DFT results

Formula  Space group  System  Method  Remark  Result
ordered Na0.5Li0.5Ta0.5Nb0.5O3  R3  Nb_{Na}^×, 40-site supercell  DFT (PBEsol)  -  net spin moment of the cell 2 μB
ordered AlP0.25As0.75  Pmm2  V_{P}^×, 32-site supercell  DFT (r2SCAN)  -  net spin moment of the cell 0.999 μB; largest spin moment on one atom 0.095 μB
zinc-blende CdTe  F-43m  Bi substituting for Te, 1 in 16  DFT (PBE)  doubtful  net spin moment of the cell 0.236 μB; largest spin moment on one atom 0.098 μB
CdNaO2  R-3m  Mn_{Cd}, 25% Mn-doped  DFT (PBEsol)  -  net spin moment of the cell 1.015 μB; largest spin moment on one atom 2.265 μB